KBa3O2 (Pmmn, orthorhombic) by DFT-r2SCAN → density 2.83 g/cm³, energy above competing phases 67 meV/atom, cohesive energy 3.89 eV/atom, states at Fermi level 0.53 per eV per atom
OsIrAlSi3 (Aea2, orthorhombic) by DFT-r2SCAN → density 9.42 g/cm³, energy above competing phases 22 meV/atom, cohesive energy 6.09 eV/atom